PbPtF6 (R-3m, no. 166), temperature: 600, doping: 21; scattering in proportion to the density of states in r2SCAN with spin-orbit coupling; thermopower at 600 K for electron doping of 10²¹ cm⁻³ in the DOS scattering model: -15 μV/K; Seebeck coefficient at 600 K and a hole concentration of 10²¹ cm⁻³ with a scattering rate proportional to the density of states: 173 μV/K